Calculated properties

Within LAK on r²SCAN geometries, an O vacancy holding one H (charge 0; as H on metal; the missing O was bonded to 2 In and 1 Ga; nearest metals In at 1.7 Å, In at 2.1 Å, Ga at 2.9 Å, Zn at 3.0 Å and Ga at 3.1 Å) in reduced-density amorphous InGaZnO₄ (ρ = 5.53 g cm⁻³) (remark: not checked against measurements; a learned potential made the glass; it may ionize in a larger cell; this form is never the stable one in HSE06) is found to have an rms width of the whole ESR spectrum from In, Ga and H hyperfine coupling of 465.7 mT, an rms width of the whole ESR spectrum from In, Ga and H hyperfine coupling with the dominant nucleus omitted of 10.5 mT and a normalized participation ratio of the spin density (~170-atom cell) of 0.035.
A substitutional B impurity at the C site paired with a substitutional As impurity at the Si site in 4H-SiC (4H polytype, charge +1, spin 1/2, on the quasi-cubic site of C and the quasi-cubic site of Si, about C1 symmetry, nucleus: Si with 3 C at 1.87 to 1.91 Å and 1 B at 1.98 Å, 1.98 Å from the atom with the most spin) was studied in HSE06 (remark: probably depends on the cell's size; the isotropic part lacks core polarization), where its Fermi-contact hyperfine coupling a for silicon-29 equals 4.49 MHz and its anisotropic ²⁹Si hyperfine constant b (A∥ = a + 2b) equals -12.5 MHz.
Within r2SCAN, a near-interface V_N–Cl defect in the SiO₂/GaN(1-100) stack (d_int = 0.5 Å (in GaN, from interface #1)) (remark: one site in one model; shallow levels aren't counted; includes a wider rearrangement of the stack; its depth differs with its charge) is found to have a q(E_F = E_VBM), GaN of 2 e and a stable defect charge state at E_F = E_C of GaN of 0.00 e.
Within HSE06 on r²SCAN geometries, an O atom (bonded to 2 Ga and 1 Zn; 2.71 Å from the defect) at an O vacancy holding one H (charge -1; as H on metal; the missing O was bonded to 2 Ga and 1 Zn; nearest metals Ga at 1.8 Å, Ga at 1.9 Å, Ga at 3.1 Å, Ga at 3.1 Å and Zn at 3.3 Å) in amorphous gallium zinc oxide with an atomic Ga:Zn ratio of 2:1 (remark: such values missed their lab check; a learned potential made the glass; metals trap two of the electrons) is found to have an electric quadrupole coupling constant C_Q of the O-17 nucleus of 6.24 MHz.
the protonolysis reaction Al(C₂H₅)Cl₂(g) + HCl(g) → AlCl₃(g) + C₂H₆(g) was studied in PW6B95-D3(BJ)//ωB97X-D3(BJ) (remark: the same calculation in ωB97M-V missed its lab check on activation energies), where its H(TS) − H(separated reactants) at 298 K on the singlet (S = 0) surface equals 6.4 kJ/mol.
Within ωB97M-V//r²SCAN+rVV10, the reaction Hf* + 4 F* + 3 H(Me2amd)(g) → HfF(Me2amd)3(g) + 3 HF(g) (Me2amd = N,N'-dimethylacetamidinate) at the added Hf atom (originally bonded to 6 F) on HfF₄(100) carrying one additional HfF₄ formula unit (1.52 nm^2 surface supercell) (remark: r2SCAN+rVV10 missed its lab check on which materials etch) is found to have an overall energy of reaction per atom etched of 3.25 eV.
Sn at the Σ11 (113)[1-10] symmetric tilt grain boundary in bcc Mo (one solute atom per 0.99 nm²) was studied in PBEsol (remark: the same calculation in r2SCAN missed its lab check), where its impurity segregation energy from substitutional solution in bulk molybdenum, energetically most favourable site (negative if bound) equals -1.27 eV.
Al(Me-amd)(C₂H₅)₂ on IrAl(110), mixed Al/Ir termination (Me-amd: N,N'-dimethylacetamidinate) was studied in detailed balance with unit sticking on r²SCAN+rVV10//rev-vdW-DF2 (remark: the same calculation in rev-vdW-DF2 missed its lab check on binding energies), where its log10 k_des (s⁻¹) at 300 °C equals 1.0.